DFT results

HSE06 on r2SCAN+rVV10 geometries run on free-standing α-Ga₂O₃(01-12) thin film (corundum, R-3c, 3 cation layers), indexed with a = 5.0 Å, b = 5.0 Å, c = 13.4 Å, no adsorbates (remark: this method missed its lab check; the k-mesh can miss a band edge) finished: ionization energy (IE) from the bulk VBM to the higher of the two faces' vacuum levels = 9.31 eV, IE from the bulk valence band edge (lower-E_vac face) = 7.81 eV
optB88-vdW//rev-vdW-DF2 run on the reaction Al(N(CH3)2)3* + ScCl3* → Al(N(CH3)2)3Cl* + ScCl2* on Al/Sc-terminated Al3Sc(111) (remark: this method puts whole depositions too far uphill) finished: reaction energy E_rxn, non-interacting separate adsorbates = 0.62 eV